Compound  System  Theory  Remark  Result
clean TiN(100)  reaction LaCp3 → C15H14La* + H* (by C-H scission, on the surface's metal atoms; LaCp3 = tris(cyclopentadienyl)lanthanum) at a full inhibitor layer of aniline (bound by aniline → C6H6N* + ½ H2; 4.5 per nm²), 1.78 nm² surface unit cell  r2SCAN+rVV10  other bonds change too  q_Bader of the reacting C atom at the transition state -0.47 e; q_Bader of the reacting H atom at the transition state 0.39 e
bare W(110)  reaction WF6 → WF5* + F* at a full inhibitor layer of acetylacetone (enol) (bound by Hacac → C5H7O2* + ½ H2; 2.7 per nm²), 1.48 nm² cell  r2SCAN+rVV10  the inhibitors move aside, over an unknown barrier  shorter forming-or-breaking W-F distance at the TS 2.29 Å; longer of the two W-F distances involved in the reaction at the transition state 2.72 Å; d(W–W) of the reacting atoms at the TS 2.61 Å
amorphous HfO2 with 6.7 OH per nm²  reaction O-H* + GaMe3 → O-GaMe2* + CH4 (GaMe3 = trimethylgallium) at a full inhibitor layer of aniline (bound by aniline + OH* → C6H6N* + H2O; 4.2 per nm²), less one molecule per cell,, 1.19 nm² cell, gas at 10 Pa  transition-state theory on HSE06-D3(BJ)//r2SCAN+rVV10  not checked against measurements; one patch of a glass that a learned potential made; with estimated vibrations  log₁₀ of the net reaction rate per surface site (s⁻¹) at 150 °C, side reactions ignored -1.1; log₁₀ of the net reaction rate per surface site (s⁻¹) at 250 °C, side reactions ignored -1.5; log₁₀ of the net reaction rate per surface site (s⁻¹) at 350 °C, side reactions ignored -1.8
amorphous SiO2 with 4.1 OH per nm²  reaction O-H* + CoCp(CO)2 → O-Co(CO)2* + CpH (CoCp(CO)2 = dicarbonyl(cyclopentadienyl)cobalt) at a full inhibitor layer of (dimethylamino)trimethylsilane (bound by SiMe3(NMe2) + H* → SiC3H9* + C2H7N; 2.8 per nm²), less one molecule per cell,, 1.45 nm² cell, gas at 10 Pa  transition-state theory on HSE06-D3(BJ)//r2SCAN+rVV10  not checked against measurements; one patch of a glass that a learned potential made; the slab has a lower form; with estimated vibrations  log k (base 10, k in s⁻¹) for the surface reaction from the adsorbed state at 250 °C -10.3